{"compound": "SiSe", "space_group": "C2/m, #12", "method": "r2SCAN+rVV10", "formation energy [eV/atom]": -0.3}
{"compound": "Cs3In2Br7", "space_group": "I4/mmm, #139", "method": "r2SCAN", "volume [Å³/atom]": 39}
{"compound": "MgHfIr2(3 3 1) surface", "space_group": "Fm-3m, #225", "method": "PBEsol", "surface energy [J/m2]": 2.5}
{"compound": "Cu2SiTe3", "space_group": "Cc, #9", "method": "r2SCANh", "calculated band gap [eV]": 0.9}